Simulation summary

SrPd2Bi (Pna21), (100) surface, 11.6 Å film by r²SCAN → surface energy 0.67 J/m2
Ga2BP3 (P3m1), (11-20) surface, 7.3 Å film by r2SCAN+D3(BJ)-ATM → surface energy 0.85 J/m2
(0001)-oriented Ag<sub>3</sub>AuPt<sub>2</sub> surface (P-3m1, no. 164), d<sub>slab</sub> = 21.2 Å by GAM (remark: doubtful: it includes the strain energy of another functional's geometry) → surface energy 0.65 J/m2
(100)-oriented In<sub>2</sub>Ag<sub>3</sub>Ca<sub>2</sub> surface (C2/m, no. 12), d<sub>slab</sub> = 15.3 Å by r²SCAN → surface energy 0.71 J/m2
Nb3Au2 (I4/mmm), (110) surface, 4.8 Å film by HISS (remark: doubtful: it includes the strain energy of another functional's geometry) → surface energy 1.84 J/m2
(110)-oriented Zn<sub>2</sub>RuTi<sub>3</sub> surface (P4/mmm, no. 123), d<sub>slab</sub> = 10.9 Å by GGA-PBEsol → surface energy 2.17 J/m2
(111)-oriented RhIr<sub>3</sub> surface (Pm-3m, no. 221), d<sub>slab</sub> = 13.2 Å by r2SCAN+SOC (remark: doubtful: it includes the strain energy of another functional's geometry) → surface energy 2.44 J/m2
(110)-oriented AlRh<sub>2</sub>Ta surface (P4/mmm, no. 123), d<sub>slab</sub> = 10.2 Å by r²SCAN → surface energy 2.54 J/m2
(010)-oriented Cu<sub>5</sub>Ag surface (Cmmm, no. 65), d<sub>slab</sub> = 16.4 Å by HISS (remark: doubtful: it includes the strain energy of another functional's geometry) → surface energy 1.49 J/m2
Zr2Pt2GaSb (I-42d), (110) surface, 6.6 Å film by r²SCAN → surface energy 1.82 J/m2
(100)-oriented Ni<sub>4</sub>Pd surface (I4/mmm, no. 139), d<sub>slab</sub> = 8.9 Å by PET-OMat-S (machine-learned potential) → surface energy 2.11 J/m2
(100)-oriented VNb<sub>2</sub>HfC<sub>4</sub> surface (I4/mmm, no. 139), d<sub>slab</sub> = 6.6 Å by r²SCAN → surface energy 1.48 J/m2
Ag6Al (C2/m), (001) surface, 18.8 Å film by mBEEF (remark: doubtful: it includes the strain energy of another functional's geometry) → surface energy 0.84 J/m2
(110)-oriented LaMgSi<sub>2</sub> surface (I4<sub>1</sub>/amd, no. 141), d<sub>slab</sub> = 4.5 Å by r2SCAN+SOC (remark: doubtful: it includes the strain energy of another functional's geometry) → surface energy 1.07 J/m2
(010)-oriented AgPd<sub>5</sub> surface (Cmmm, no. 65), d<sub>slab</sub> = 17.6 Å by HSE06 (remark: doubtful: it includes the strain energy of another functional's geometry) → surface energy 1.46 J/m2
PtPd8Zn2 (C2/m), (100) surface, 13.4 Å film by r²SCAN → surface energy 1.84 J/m2
(001)-oriented SnPt<sub>4</sub> surface (Imma, no. 74), d<sub>slab</sub> = 22.0 Å by r²SCAN → surface energy 1.76 J/m2
(100)-oriented Ni<sub>2</sub>CoMoSi<sub>5</sub> surface (Imm2, no. 44), d<sub>slab</sub> = 3.8 Å by HSE06 (remark: doubtful: it includes the strain energy of another functional's geometry) → surface energy 1.78 J/m2
(001)-oriented PdTiP surface (Pnma, no. 62), d<sub>slab</sub> = 7.3 Å by HSE12s (remark: doubtful: it includes the strain energy of another functional's geometry) → surface energy 1.75 J/m2
(010)-oriented SnZrSr<sub>2</sub>O<sub>6</sub> surface (P2<sub>1</sub>/c, no. 14), d<sub>slab</sub> = 5.8 Å by r²SCAN → surface energy 1.25 J/m2
(11-20)-oriented Hg<sub>3</sub>Cd<sub>2</sub>S<sub>2</sub>Te<sub>3</sub> surface (R3m, no. 160), d<sub>slab</sub> = 6.6 Å by SevenNet-0 (machine-learned potential) → surface energy 0.13 J/m2
V5Cr (Cmmm), (100) surface, 4.1 Å film by r2SCAN+rVV10 → surface energy 3.01 J/m2
Pb3Sn2S3Se2 (I4mm), (110) surface, 5.9 Å film by WC (remark: doubtful: it includes the strain energy of another functional's geometry) → surface energy 0.22 J/m2
(100)-oriented AlTaY surface (P4/nmm, no. 129), d<sub>slab</sub> = 6.1 Å by HSE12 (remark: doubtful: it includes the strain energy of another functional's geometry) → surface energy 1.90 J/m2
WPt5Zn4 (P4/mmm), (101) surface, 11.0 Å film by HSE03 (remark: doubtful: it includes the strain energy of another functional's geometry) → surface energy 2.01 J/m2
HgZn3STe3 (P3m1), (11-20) surface, 8.5 Å film by SevenNet-0 (machine-learned potential) → surface energy 0.06 J/m2
(100)-oriented Ga<sub>4</sub>Sr<sub>3</sub> surface (Immm, no. 71), d<sub>slab</sub> = 8.6 Å by GGA-PBEsol → surface energy 0.83 J/m2
(100)-oriented Nb<sub>7</sub>Ti surface (I4/mmm, no. 139), d<sub>slab</sub> = 9.2 Å by HSEsol (remark: doubtful: it includes the strain energy of another functional's geometry) → surface energy 2.34 J/m2
(101)-oriented CoIrGe<sub>4</sub> surface (P4/mmm, no. 123), d<sub>slab</sub> = 10.0 Å by BLYP (remark: doubtful: it includes the strain energy of another functional's geometry) → surface energy 0.36 J/m2
(100)-oriented MgCs<sub>2</sub>Cl<sub>4</sub> surface (I4/mmm, no. 139), d<sub>slab</sub> = 7.6 Å by r²SCAN → surface energy 0.23 J/m2
(001)-oriented Ga<sub>4</sub>CoCa surface (Pmma, no. 51), d<sub>slab</sub> = 20.3 Å by HSE06 (remark: doubtful: it includes the strain energy of another functional's geometry) → surface energy 1.06 J/m2
(100)-oriented ZrNiGeAs surface (P4/nmm, no. 129), d<sub>slab</sub> = 5.6 Å by MACE-MPA-0 (machine-learned potential) → surface energy 1.43 J/m2